Simulation summary

Task: estimate the r2SCAN result for a Si dangling bond (backed by two Si and one O) with added H near the interface of Al-doped HfO2/SiO2 on Si(001) (top interface SiO2/Si(001), no. 1, 0.6 Å on the Si side) (remark: one site in one model; a lower structure may be missing; the same calculation in HSE06 missed its lab check).
Answer: binding energy (positive = bound) relative to interstitial H located 6.5 Å into the Si, with the Fermi level at the Si valence band maximum 2.26 eV, binding energy relative to interstitial H at a depth of 6.5 Å in the Si (positive if bound) with the Fermi level at Si midgap 2.72 eV and binding energy with respect to the hydrogen interstitial 6.5 Å deep in the silicon (positive when bound) for a Fermi level at the silicon conduction band edge 2.69 eV